According to r2SCAN+D3(BJ)-ATM, Ag2HgGeSe2Te2 in Fmm2 has a ΔH_f of -0.16 eV/atom. According to DFT-LDA, Ag4GeSiTe6 in Cm, #8 (remark: doubtful: it includes the strain energy of another functional's geometry) has a ΔH_f of 0.02 eV/atom. At the r2SCAN+SOC level, HfAg5 intermetallic in P4/mmm, #123 shows a ΔH_f of 0.05 eV/atom. According to rVV10, AsBi3S6 in R3m, #160 has a ΔH_f of -0.39 eV/atom. At the HSE level, scandium indium nitride (Sc7InN8) in I4/mmm, #139 shows a ΔH_f of -1.78 eV/atom. At the optB88-vdW level, CsRbMg2Bi2 in P4mm (remark: doubtful: it includes the strain energy of another functional's geometry) shows a ΔH_f of -0.56 eV/atom. At the SCAN level, SrMgAu2Ge2 in P-3m1 shows a ΔH_f of -0.71 eV/atom. At the r²SCAN level, Rh2CuTi3 in Cmmm shows a ΔH_f of -0.57 eV/atom. At the DFT-LDA level, Te2PtS6 in C2/m (remark: doubtful: it includes the strain energy of another functional's geometry) shows a ΔH_f of -0.19 eV/atom. According to r²SCAN, scandium indium yttrium nitride (Sc6InYN8) in R3m, #160 has a ΔH_f of -1.85 eV/atom. According to r2SCAN+rVV10, Rh3Sb in I4/mmm has a ΔH_f of -0.22 eV/atom. According to GGA-PBEsol, CO3Sr in R3m, #160 has a ΔH_f of -2.34 eV/atom. Experiment gives CO3Sr (Pnma) a formation enthalpy of -1220.1 kJ/mol (298 K). At the r2SCAN+D3(BJ)-ATM level, BrI3O4Sc4 in Cm, #8 shows a ΔH_f of -3.01 eV/atom. At the PET-MAD-S 1.6+D3(BJ) (machine-learned potential) level, indium gallium nitride (InGa4N5) in R3m, #160 shows a ΔH_f of -0.56 eV/atom. According to PET-OMAD-S (machine-learned potential), gallium aluminum phosphide (Ga2AlP3) in Pmm2, #25 has a ΔH_f of -0.46 eV/atom. According to r²SCAN, tantalum boride (Ta3B4) in Immm, #71 has a ΔH_f of -0.82 eV/atom.